Computed values

HSE06-D3(BJ)//r²SCAN+rVV10 run on (101) face of α-cristobalite (SiO2) bearing 4.9 single silanols (≡Si–OH) per square nanometre, reaction O-AlMeCl* + H2 → O-AlHCl* + CH4 (co-reactant's ligand exchange; following O-H* + AlMe2Cl → O-AlMeCl* + CH4; the grafted Al is bonded to one O and one OH of the surface), calculated in a cell of 1.63 square nanometers finished: lowest unoccupied orbital energy of the slab on the vacuum scale after the step, once any gaseous product has left = -1.64 eV